At the r2SCAN+rVV10 level, TeSeO$_{4}$ [Pmc2$_{1}$] (remark: doubtful: the cell and its end members may not have kept one structure) shows an E$_{mix}$ (ref. SeO$_{2}$ and TeO$_{2}$, both Pmc21) of -4.425 meV atom⁻¹.